{"compound": "CsTcH2F8", "space_group": "P-1, No. 2", "method": "DFT-r2SCAN", "field gradient Vzz (Cs) [×10²¹ V/m²]": -3.82, "field gradient's asymmetry (Cs)": 0.91, "quadrupole coupling size (Cs) [MHz]": 0.317, "highest NQR line (Cs) [MHz]": 0.062, "field gradient Vzz (Tc) [×10²¹ V/m²]": -11.8, "field gradient's asymmetry (Tc)": 0.06}